DFT results

crystal & symmetry & functional & net spin moment [μ_B/atom] \\
\hline
YScAl2O6 & Pmn21 & r2SCAN meta-GGA & 0.00 \\